First-principles data

formula, symmetry, functional, mean atomic volume [Å³ per atom]
D03 Mg3Y, "Fm-3m, cubic", vdW-DF, 25
ilmenite CdSnO3, R-3, PBEsol, 13